DFT results

[r2SCAN+U] CrF4 (chromium fluoride) [Cc]: formation energy = -2.56 eV/atom; vs observed: CrF4 (phase not stated): formation enthalpy -298 kcal/mol (298 K)